Simulation summary

Task: estimate the PBEsol on HSE06 geometries result for a vacancy of O next to a vacancy of Si in HfSiO4 (I41/amd) (charge -3, spin 1/2, about Cs symmetry, nucleus: Si with 4 O at 1.62 Å, 3.64 Å from the atom with the most spin) (remark: the isotropic part lacks core polarization).
Answer: ²⁹Si isotropic hyperfine coupling constant -24.2 MHz and anisotropic ²⁹Si hyperfine constant b (A∥ = a + 2b) -0.97 MHz

Task: estimate the HSE06 hybrid DFT result for an As-on-Si substitution complexed with a N-on-C substitution in 4H-silicon carbide (4H polytype, charge +1, spin 1/2, on the hexagonal site of C and the quasi-cubic site of Si, about Cs symmetry, nucleus: Si with 4 C at 1.86 to 1.89 Å, 3.02 Å from the atom with the most spin, mean of 2 alike) (remark: the isotropic part lacks core polarization).
Answer: ²⁹Si isotropic hyperfine coupling constant -30.5 MHz and anisotropic ²⁹Si hyperfine constant b (A∥ = a + 2b) -2.03 MHz

Q: What does PBEsol on HSE06 geometries give for Ag at a substitutional site in silicon-I (charge 0, spin 1/2, about Cs symmetry, nucleus: Si with 3 Si at 2.33 to 2.35 Å and 1 Ag at 2.47 Å, with the most spin, mean of 2 alike) (remark: not the lowest state that a search found; not HSE06's ground state; may be spin-contaminated; sensitive to the k-mesh; rough, as it's sensitive to the k-mesh; the isotropic part lacks core polarization)?
A: The ²⁹Si isotropic hyperfine coupling constant is -80.7 MHz and the anisotropic ²⁹Si hyperfine constant b (A∥ = a + 2b) is -23.2 MHz.

Q: What does DD-PBE0 on HSE06 geometries give for a vacancy of N in Si2N2O (Cmc21) (charge 0, spin 1/2, about C1 symmetry, nucleus: Si with 1 O at 1.63 Å and 2 N at 1.72 to 1.75 Å, 3.22 Å from the atom with the most spin) (remark: a lower, rearranged state exists; the state is in doubt; the isotropic part lacks core polarization)?
A: The ²⁹Si isotropic hyperfine coupling constant is -353 MHz and the anisotropic ²⁹Si hyperfine constant b (A∥ = a + 2b) is -21.1 MHz.

Q: What does DD-PBE0 on HSE06 geometries give for a N-on-O substitution in alpha-quartz silica (charge +1, spin 1, about C1 symmetry, nucleus: Si with 3 O at 1.58 to 1.59 Å and 1 N at 1.81 Å, 1.81 Å from the atom with the most spin) (remark: HSE06, which gave the structure, may spread the hole too far; the isotropic part lacks core polarization)?
A: The ²⁹Si isotropic hyperfine coupling constant is 23.0 MHz and the anisotropic ²⁹Si hyperfine constant b (A∥ = a + 2b) is -0.39 MHz.

Q: What does PBEsol on HSE06 geometries give for P on Si's site next to a vacancy of N in beta-Si3N4 (P63/m) (charge -1, spin 1/2, on the N site with 3 Si at a mean 1.74 Å, about C1 symmetry, nucleus: Si with 4 N at 1.73 to 1.74 Å, 5.03 Å from the atom with the most spin) (remark: this charge is never the stable one; the isotropic part lacks core polarization)?
A: The ²⁹Si isotropic hyperfine coupling constant is -54.2 MHz and the anisotropic ²⁹Si hyperfine constant b (A∥ = a + 2b) is -2.44 MHz.